Computed values

Y<sub>2</sub>AsSe (#59) / DFT-LDA / enthalpy of formation -1.84 eV per atom
In<sub>2</sub>SrCl<sub>2</sub>Br<sub>2</sub> (#12) / DFT-LDA (remark: doubtful: it includes the strain energy of another functional's geometry) / enthalpy of formation -1.51 eV per atom
Ir<sub>2</sub>PtNi (#47) / r²SCAN / enthalpy of formation 0.09 eV per atom
Cs<sub>2</sub>ThAu<sub>2</sub>Se<sub>4</sub> (#12) / HSE (remark: doubtful: it includes the strain energy of another functional's geometry) / enthalpy of formation -1.21 eV per atom
ordered Hg<sub>0.8</sub>Cd<sub>0.2</sub>Se<sub>0.2</sub>Te<sub>0.8</sub> (#160) / N12 / enthalpy of formation -0.19 eV per atom
Li<sub>2</sub>MgGeSe<sub>3</sub>S (#1) / DFT-LDA / enthalpy of formation -0.95 eV per atom
ordered ZnTe<sub>0.25</sub>Se<sub>0.75</sub> (#215) / r²SCAN / enthalpy of formation -0.76 eV per atom
InAl5P3Sb3 (P3m1) / r²SCAN / enthalpy of formation -0.36 eV per atom
K<sub>4</sub>Pb<sub>2</sub>Bi<sub>3</sub>Sb (#8) / optB86b-vdW (remark: doubtful: it includes the strain energy of another functional's geometry) / enthalpy of formation -0.20 eV per atom
Ag3In2 (P-3m1) / GGA-PBEsol / enthalpy of formation -0.02 eV per atom
ordered LiZnAs<sub>0.5</sub>P<sub>0.5</sub> (#8) / vdW-DF2 / enthalpy of formation -0.53 eV per atom
CaSiN<sub>2</sub> (#64) / MACE-MPA-0 (machine-learned potential) / enthalpy of formation -1.26 eV per atom
TiMoC (#31) / HSE (remark: doubtful: it includes the strain energy of another functional's geometry) / enthalpy of formation -0.58 eV per atom
ZrNiCuIn (#216) / rSCAN / enthalpy of formation -0.39 eV per atom
AgCuAl<sub>2</sub>Te<sub>4</sub> (#121) / r2SCAN+rVV10 / enthalpy of formation -0.38 eV per atom
Ta<sub>2</sub>V<sub>2</sub>CN<sub>3</sub> (#25) / vdW-DF-cx (remark: doubtful: it includes the strain energy of another functional's geometry) / enthalpy of formation -0.95 eV per atom
B19 TiPd (#51) / rev-vdW-DF2 / enthalpy of formation -0.56 eV per atom
ScGa2AlN4 (I-4) / MACE-MPA-0 (machine-learned potential) / enthalpy of formation -0.98 eV per atom
Ca<sub>2</sub>HfSe<sub>4</sub> (#139) / WC (remark: doubtful: it includes the strain energy of another functional's geometry) / enthalpy of formation -1.46 eV per atom
Y<sub>2</sub>Pt<sub>3</sub>Zn (#166) / MACE-MPA-0 (machine-learned potential) / enthalpy of formation -1.01 eV per atom
Cs2Sb2OTe3 (P1) / MACE-MPA-0 (machine-learned potential) / enthalpy of formation -0.79 eV per atom
ScPt<sub>2</sub>Ga (#119) / r²SCAN / enthalpy of formation -1.01 eV per atom
La<sub>4</sub>NiIn<sub>3</sub> (#25) / r2SCAN+rVV10 / enthalpy of formation -0.47 eV per atom
VGe (P213) / HSE / enthalpy of formation -0.31 eV per atom
PdCu2In (P4/mmm) / DFT-LDA / enthalpy of formation -0.20 eV per atom
W2MoPt (P4/mmm) / r²SCAN / enthalpy of formation -0.01 eV per atom
ilmenite-type LiNbO<sub>3</sub> (#148) / SevenNet-l3i5 (machine-learned potential) / enthalpy of formation -2.46 eV per atom; vs experiment: LiNbO3 (R3c): formation enthalpy -1338 kJ/mol
ordered Cd<sub>0.6</sub>Hg<sub>0.4</sub>S<sub>0.8</sub>Te<sub>0.2</sub> (#44) / N12 / enthalpy of formation -0.33 eV per atom
Heusler Co2MnTi (Fm-3m) / GGA-PBEsol / enthalpy of formation -0.27 eV per atom
BaMgSe<sub>2</sub> (#63) / SOGGA / enthalpy of formation -1.57 eV per atom
Sr<sub>3</sub>Al<sub>2</sub>O<sub>6</sub> (#139) / optPBE-vdW / enthalpy of formation -3.17 eV per atom; vs experiment: Sr3Al2O6 (Pa-3): formation enthalpy -3544.7 kJ/mol, or -3.3398 eV/atom (298 K)
ordered MgIn<sub>1.5</sub>Ga<sub>0.5</sub>O<sub>4</sub> (#166) / r²SCAN / enthalpy of formation -2.17 eV per atom